First-principles data

Within HSE, Pb on Cu's site in Cu2O [Pn-3m] is found to have a d_min(Pb–O), q = +1 of 2.32 Å, a displacement of Pb from the lattice site in charge state +1 of 0.03 Å, a d_min(Pb–O), q = 0 of 2.40 Å and a displacement of Pb from the lattice site in charge state 0 of 0.02 Å.
Within HSE06 ΔSCF on r²SCAN+rVV10 geometries, a Si atom (bonded to 2 H and 2 I) of intact adsorbed SiH2I2 on uncovered (100) face of Si₀.₅Ge₀.₅, reconstructed into asymmetric dimers with primitive (2×2) periodicity (adsorption density 0.82 nm⁻²) (remark: its lab check passed, but had no case like this; one random arrangement of the alloy; at best metastable, as a reacted form is lower; less sure, as electrons probably drifted into a level that the hole pulls down) is found to have a binding energy E_b of the silicon 2p3/2 level with respect to the vacuum level of the surface without adsorbates (calibrated to one measured line) of 106.94 eV and a Si 2p3/2 core-level shift with respect to the substrate line of 2.71 eV.
Within r²SCAN ΔSCF, the O atom (of those within 4 Å) whose 1s level changes most at an O vacancy holding one H (charge +1) in amorphous oxide with a metal composition of In:Ga:Zn = 3:2:1 (remark: not checked against measurements; a learned potential made the glass; without the cell's charged background, about 0.2 eV higher per unit of positive charge; some sites include a lasting rearrangement of the glass) is found to have an O 1s core-level shift (CLS) averaged over 25 sites and referenced to the mean O binding energy in the defect-free film of 0.46 eV, a lowest O 1s core-level shift among 25 sites, relative to the mean O 1s binding energy of the defect-free film of -0.79 eV, an O 1s core-level shift (CLS) from the mean O 1s BE of the defect-free film, maximum across 25 sites of 1.57 eV, an O 1s XPS binding-energy shift from the element's average in the defect-free film (mean over the 3 sites 3-fold coordinated by Ga) of 0.90 eV, an O 1s core-level binding energy shift relative to the O average in the defect-free film, averaged over the 4 sites bonded to 2 In and 2 Ga of 0.84 eV and an O 1s core-level binding energy shift relative to the O average in the defect-free film, averaged over the 5 sites bonded to 3 In and 1 Ga of 0.30 eV.
an adlayer of EtCp on Al-terminated NiAl(100) (cell cross-section 1.49 nm^2) was studied in optB88-vdW//rev-vdW-DF2 (remark: not checked against measurements), where its mean energy of formation per adsorbate from CH₄(g) and H₂(g) at 0.7 per nm² equals 4.58 eV, its mean energy of formation per adsorbate from CH₄(g) and H₂(g) at 1.3 per nm² equals 4.59 eV, its mean energy of formation per adsorbate from CH₄(g) and H₂(g) at 2.0 per nm² equals 4.62 eV, its mean energy of formation per adsorbate from CH₄(g) and H₂(g) at 2.7 per nm² equals 4.75 eV, its mean energy of formation per adsorbate from CH₄(g) and H₂(g) at 3.3 per nm² equals 5.28 eV and its mean energy of formation per adsorbate from CH₄(g) and H₂(g) at 4.0 per nm² equals 5.64 eV.
The S-O pair (S(O)–Oᵢ) in low quartz (silica) (lowest-energy configuration for each charge state) was studied in HSE (remark: not checked against measurements), where its (+1/0) CTL above the VBM equals 2.36 eV, its pressure derivative of the (+1/0) level position above the valence-band maximum equals 33 meV/GPa and its pressure coefficient of the energy separation from the (+1/0) level up to the CBM equals 72 meV/GPa.
Within r²SCAN on HSE06 geometries, a Hf-on-Al substitution in theta-alumina [No. 12] (charge 0, spin 1/2, on the Al site with 6 O at a mean 1.93 Å, about Cs symmetry, nucleus: O with 3 Al at 1.80 to 1.99 Å and 1 Hf at 2.25 Å, 2.25 Å from the atom with the most spin, mean of 2 alike) (remark: in a test radical the isotropic part was over 25% off the all-electron value) is found to have an isotropic ¹⁷O hyperfine constant A_iso of -15.7 MHz and a ¹⁷O anisotropic HFCC A_aniso (A∥ = A_iso + 2A_aniso) of -1.41 MHz.
Within PBE0-D3(BJ) on r²SCAN+rVV10 geometries, the reaction Ca-O + HF → Ca-F + H-O of one molecule with one Ca-O bond in amorphous CaMgSi2O6 (at one 2.43 Å bond picked as typical, with the attacked Ca bonded to 7 O, and the leaving O to 1 Si and 3 Ca at angles of 105°, 110° and 117° to the bond) (remark: the same calculation in r2SCAN+rVV10 missed its lab check on reaction energies; a learned potential made the glass; other bonds change too; the search is unsure in glasses with a metal) is found to have a product-state energy with the free molecule plus empty glass as the zero of energy (negative = more stable) of -0.10 eV.
an O vacancy in amorphous In-Ga-Zn oxide (In:Ga:Zn = 3:1:2) (mean over 3 sites with 1 In + 1 Ga + 2 Zn around the O site) was studied in HSE (remark: a learned potential made the glass; not checked against measurements; the RPA puts such levels lower in energy; leaves out sites that trap nothing; some of its traps are shallow in r2SCAN, and may ionise in a larger cell), where its E_CBM − ε(+2/0), with any energy-lowering hop made in each charge state equals -0.30 eV.
Within PBEsol (partly with r²SCAN force constants) + T-matrix and Boltzmann transport, Al on Sn's site in rutile SnO2 [P42/mnm] (neutral, 1 unpaired electron, 1e20 defects/cm³, 300 K, relaxation-time approximation) (remark: the same calculation in r2SCAN missed its lab check; leaves out scattering by the defect's spin or reorientation; sensitive to a small gap between the defect's levels) is found to have a frequency below which phonons carry 50% of the heat of 2.5 THz and a phonon mean free path (MFP) at which cumulative κ reaches 50% of the total of 61 nm.
The F-N pair (F(O)–N(O)) in rock-salt magnesium oxide (charge +1, spin 1/2, about C2 symmetry, nucleus: Mg with 5 O at 2.05 to 2.11 Å and 1 N at 2.17 Å, 2.17 Å from the atom with the most spin, mean of 2 alike) was studied in HSE (remark: the isotropic part lacks core polarization), where its isotropic hyperfine constant a(²⁵Mg) equals -4.48 MHz and its b(²⁵Mg) = (A∥ − a)/2 equals -1.78 MHz.
A pair made of a vanadium-on-Si substitution and a H interstitial defect in 4H-silicon carbide (4H polytype, charge -2, spin 1, on the quasi-cubic site of Si, about Cs symmetry, nucleus: V with 1 H at 1.70 Å and 4 C at 2.05 to 2.10 Å, part of the defect and with the most spin) was studied in DD-PBE0 on HSE06 geometries, where its atomic spin population (Voronoi partitioning) equals 1.775 electrons.
a 4-atom Nb cluster on bare GaN(10-10) (unreacted with the surface) was studied in GGA-PBEsol (remark: the same calculation in r2SCAN+rVV10 missed its lab check; the flat form isn't level), where its energy of the heaped or upright form relative to the flat-lying form equals 1.36 eV.